We ran LMBJ on SnSi3 (#122) and found that its electron band mass is 0.28 m_e.
We ran PET-OMat-S (machine-learned potential) on Nb2SnSiAs2 (P-4m2) (1 + 1 superlattice) and found that its bulk elastic modulus is 125 GPa.
In experiments on ZnGeP2 (chalcopyrite, I-42d), the band gap is 2.1 eV. We ran r2SCAN on ZnGeP2 (R3m) and found that its calculated bandgap energy is 0.00 eV.
We ran r2SCAN on CsRbBr2Cl4 (#164) (3/3 SL) and found that its enthalpy of formation is -1.28 eV atom⁻¹.
We ran vdW-DF-cx on CoPdNi2 (R-3m) (remark: doubtful: it includes the strain energy of another functional's geometry) and found that its enthalpy of formation is 0.06 eV atom⁻¹.
We ran PET-OMat-S (machine-learned potential) on Rh5Sn (#65) and found that its VRH shear modulus G is 93.81 GPa, its VRH-averaged elastic modulus E is 245.6 GPa, its Poisson's ratio from the Hill-averaged bulk and shear moduli is 0.309, its v_L (polycrystal) is 5.392 km s⁻¹, its speed of sound (shear waves, polycrystal) is 2.836 km s⁻¹ and its Debye temperature from elastic constants is 382.6 K.
We ran TASK on an atomically thin sheet of VSe2H (parallel bilayer, Se-on-V stacking) and found that its E_vac − E_CBM is 4.14 eV.
We ran TM on Ce2O3 (#164) and found that its net spin moment is 0.40 Bohr magnetons per atom.
We ran PET-OMat-S (machine-learned potential) on MnGaB (#12) and found that its Debye temperature from elastic constants is 527.5 K.
When HfRu2Cu (#123) is calculated with PBEsol, the density of states within about 0.4 eV of the Fermi energy is 1.052 states/eV per atom.
When CsCl-type VRu is calculated with RPA@r²SCAN, the enthalpy of formation is -0.29 eV atom⁻¹.
When La2FeIrPd2Sb4 (#11) (2/2 SL) is calculated with r2SCAN, the density ρ is 9.350 g/cm^3, the average nearest-neighbour interatomic distance is 2.734 Å, the lattice parameter along the a axis is 9.190 Å, the unit cell dimension b is 4.601 Å, the length of lattice vector c is 10.30 Å and the angle β between the conventional lattice vectors a and c is 90.19 °.
We ran r2SCAN on Ag2BiSb (#28) (2/2 SL) and found that its reflectance at 589 nm is 73.72 %, its optical extinction coefficient at a wavelength of 589 nm is 4.472, its real refractive index (193 nm) is 0.894 and its optical extinction coefficient at a wavelength of 193 nm is 1.882.
When BaSrZn4Bi4 (#123) (1/1 SL) is calculated with SG4 (remark: doubtful: the k-mesh, or the interpolation on it, may be too coarse), the density of states within about 0.4 eV of the Fermi energy is 0.316 states/eV per atom.
We ran r2SCAN on Ti2CdAu (P21/m) (4 + 4 superlattice) and found that its density ρ is 9.504 g/cm^3, its average nearest-neighbour interatomic distance is 2.776 Å, its lattice parameter along the a axis is 6.375 Å, its unit cell dimension b is 3.265 Å, its length of lattice vector c is 13.60 Å and its angle β between the conventional lattice vectors a and c is 90.13 °.
When Mg2LiY (#123) (1/1 SL) is calculated with HSE06, the enthalpy of formation is -0.07 eV atom⁻¹.
We ran r2SCAN on Ta6FeRu (#38) (1/1 SL) and found that its atomic volume is 16.4 A^3/atom.
We ran PBEsol on Cr3Au (#223) and found that its density ρ is 11.60 g/cm^3, its average nearest-neighbour interatomic distance is 2.398 Å, its lattice parameter along the a axis is 4.659 Å and its average nearest-neighbor distance around Cr (CN = 14) is 2.707 Å.
When Ca2ZnCdP2 (#8) (1/1 SL) is calculated with r2SCAN, the enthalpy of formation is -0.85 eV atom⁻¹.
We ran r²SCAN+rVV10 on MnPtSe2S2 (#10) (4/4 SL) and found that its density ρ is 6.490 g/cm^3, its average nearest-neighbour interatomic distance is 2.422 Å, its lattice parameter along the a axis is 6.116 Å, its unit cell dimension b is 3.559 Å, its length of lattice vector c is 22.20 Å and its angle β between the conventional lattice vectors a and c is 90.59 °.
We ran RPA@r²SCAN on D03 TaW3 and found that its enthalpy of formation is -0.08 eV atom⁻¹.
When CaZnP (#12) is calculated with PBEsol, the speed of sound (shear waves, polycrystal) is 2.934 km s⁻¹ and the Debye temperature from elastic constants is 355.6 K.
When MgZnC (#129) (1/1 SL) is calculated with r2SCAN, the enthalpy of formation is 0.34 eV atom⁻¹.
We ran PBE0 on Ca2Mg2TaNbN6 (#5) (1/1 SL) and found that its calculated bandgap energy is 3.07 eV.
We ran r2SCAN on Ba2CuAs (#225) and found that its hole eff. mass (directional harmonic avg.) is 0.312 m_e.
When Cd3Hg3S4Se2 (#1) (2/2 SL) is calculated with r2SCAN, the atomic volume is 26.9 A^3/atom.
We ran PBEsol on LaZrMn4 (#216) (1/1 SL) and found that its density ρ is 8.204 g/cm^3, its average nearest-neighbour interatomic distance is 2.657 Å, its lattice parameter along the a axis is 7.141 Å, its average nearest-neighbor distance around Zr (CN = 16) is 2.992 Å and its average nearest-neighbor distance around La (CN = 16) is 2.995 Å.
When Sr3Ca3Zn2 (#51) (2/2 SL) is calculated with LDA, the density of states within about 0.4 eV of the Fermi energy is 0.875 states/eV per atom.
When Sc3BiSbTe (#10) (1/1 SL) is calculated with r2SCAN, the calculated bandgap energy is 0.00 eV.
When BaNiS3 (P63/mmc) is calculated with HSE06 (remark: doubtful), the calculated bandgap energy is 0.68 eV.
When Zr6CN2 (#162) is calculated with WC, the density of states within about 0.4 eV of the Fermi energy is 0.839 states/eV per atom.
We ran PBEsol on Co2NiCuIn4 (Pmm2) and found that its atomic volume is 15.0 A^3/atom.